Computed values

With GFN1-xTB (tight binding), we obtain for Ga3AlO6 (gallium aluminum oxide) (#146) ((0001) plane strained biaxially by +1%) a strain-induced change in total energy of 1.923 meV/atom and an average in-plane normal stress (+ tensile, − compressive) of 2.925 GPa.
Calculations on intermetallic AgCu3Ni2Sn2 (#6) ((001) in-plane biaxial strain of +2%, no out-of-plane cell relaxation) with SevenNet-l3i5 (machine-learned potential) yield a strain-induced change in total energy of 8.857 meV/atom and an average in-plane normal stress (+ tensile, − compressive) of 4.560 GPa.
Calculations on Mg3CTe (#221) ((001) plane strained biaxially by -2.4%) with SevenNet-l3i5 (machine-learned potential) yield a strain-induced change in total energy of 10.73 meV/atom and an average in-plane normal stress (+ tensile, − compressive) of -4.066 GPa.
Calculations on FeNbSe4 (Cm) (+0.5% biaxial strain in the (100) plane) with PBE+rVV10L (remark: doubtful: it includes the strain energy of another functional's geometry) yield a strain-induced change in total energy of -1.615 meV/atom.
With DFT (PBEsol), we obtain for RbKAs2F12 (P-1) (+0.8% biaxial strain in the (001) plane) a strain-induced change in total energy of 0.193 meV/atom and an average in-plane normal stress (+ tensile, − compressive) of 0.200 GPa.
Calculations on In4GaAlN6 (Cm) (-2% uniaxial strain along [001]) with DFT (PBEsol) yield a strain-induced change in total energy of 2.899 meV/atom and a stress along the uniaxial loading direction (positive for tension) of -3.253 GPa.
Calculations on Ni2GeSi (#26) ((010) plane strained biaxially by +1%) with PET-MAD-S 1.6 (machine-learned potential) yield a strain-induced change in total energy of 1.697 meV/atom and an average in-plane normal stress (+ tensile, − compressive) of 2.102 GPa.
Calculations on In4S3Se3 (#155) ((10-10) plane strained biaxially by -3.6%) with r2SCAN meta-GGA yield a strain-induced change in total energy of 19.38 meV/atom and an average in-plane normal stress (+ tensile, − compressive) of -3.480 GPa.
Calculations on Ga5P2As3 (#119) (uniaxial strain ε = -0.5% along [100]) with GFN1-xTB (tight binding) yield a strain-induced change in total energy of 0.158 meV/atom and a stress along the uniaxial loading direction (positive for tension) of -0.445 GPa.
With SevenNet-0 (machine-learned potential), we obtain for Ta2CN (#129) ((100) plane strained biaxially by +3%) a strain-induced change in total energy of 20.75 meV/atom and an average in-plane normal stress (+ tensile, − compressive) of 9.745 GPa.
With PET-MAD-S 1.6 (machine-learned potential), we obtain for orthorhombic LaTaO4 ((001) in-plane biaxial strain of +3%, no out-of-plane cell relaxation) a strain-induced change in total energy of 23.09 meV/atom and an average in-plane normal stress (+ tensile, − compressive) of 8.430 GPa.
Calculations on 4H-SiC (#186) ((11-20) plane strained biaxially by -1%) with DFT (PBEsol) yield a strain-induced change in total energy of 3.632 meV/atom and an average in-plane normal stress (+ tensile, − compressive) of -5.614 GPa.
Calculations on Pb3Se2Te (P-3m1) (+1.5% biaxial strain in the (0001) plane, other dimensions held) with MACE-MPA-0 (machine-learned potential) yield a strain-induced change in total energy of 4.064 meV/atom and an average in-plane normal stress (+ tensile, − compressive) of 1.325 GPa.
Calculations on Y2Re4SiGeC2 (#38) ((001) plane strained biaxially by -1.2%) with MACE-MPA-0 (machine-learned potential) yield a strain-induced change in total energy of 3.466 meV/atom and an average in-plane normal stress (+ tensile, − compressive) of -2.907 GPa.
With DFT-LDA, we obtain for a sheet of Ti2Sn2S7Se (+1.6% uniaxial strain along a shortest lattice vector) (remark: doubtful) a strain-induced change in total energy of 1.399 meV/atom.
Calculations on AgCu4 (C2/m) (+2% biaxial strain in the (100) plane) with EAM (force field) yield a strain-induced change in total energy of 3.005 meV/atom and an average in-plane normal stress (+ tensile, − compressive) of 0.984 GPa.
Calculations on WSnS4 (tungsten tin sulfide) (#74) ((001) plane strained biaxially by -1%) with MACE-MPA-0 (machine-learned potential) yield a strain-induced change in total energy of 1.316 meV/atom and an average in-plane normal stress (+ tensile, − compressive) of -0.989 GPa.
With rigid-ion Morse (force field), we obtain for Ba2ZrTiO6 (barium zirconium titanium oxide) (#123) (uniaxially strained by +2.4% along [001], zero transverse strain) a strain-induced change in total energy of 6.965 meV/atom and a stress along the uniaxial loading direction (positive for tension) of 6.415 GPa.
With PET-OMat-S+D3(BJ) (machine-learned potential), we obtain for Na2CoGaO4 (sodium cobalt gallium oxide) (#12) (uniaxially strained by +2.4% along [010], zero transverse strain) a strain-induced change in total energy of 4.850 meV/atom and a stress along the uniaxial loading direction (positive for tension) of 6.428 GPa.
Calculations on intermetallic Pt4Au3 (#160) (uniaxially strained by +3% along [0001], zero transverse strain) with DFT-LDA (remark: doubtful) yield a strain-induced change in total energy of 12.69 meV/atom.
With MACE-MPA-0 (machine-learned potential), we obtain for Li4NH (I41/a) (-1% biaxial strain in the (100) plane) a strain-induced change in total energy of -2.511 meV/atom and an average in-plane normal stress (+ tensile, − compressive) of 0.238 GPa.
With GFN1-xTB (tight binding), we obtain for Ga8SnGeO16 (#2) ((010) in-plane biaxial strain of -3%, no out-of-plane cell relaxation) a strain-induced change in total energy of 19.75 meV/atom and an average in-plane normal stress (+ tensile, − compressive) of -9.832 GPa.
Calculations on K2SnBr6 (potassium tin bromide) (#14) ((001) in-plane biaxial strain of -1.5%, no out-of-plane cell relaxation) with DFT (PBEsol) yield a strain-induced change in total energy of 1.274 meV/atom and an average in-plane normal stress (+ tensile, − compressive) of -0.382 GPa.
With PW91, we obtain for ZnGeN2 (#160) ((0001) plane strained biaxially by +0.8%) a strain-induced change in total energy of 1.578 meV/atom and an average in-plane normal stress (+ tensile, − compressive) of 2.548 GPa.